Simulation summary

formula & space group & theory & remark & energy difference ΔE with respect to the P63/mmc ordered configuration [meV/atom] \\
\hline
ordered Na0.5Li0.5Se & No. 156 & HSEsol & doubtful: it includes the strain energy of another functional's geometry & -9.328 \\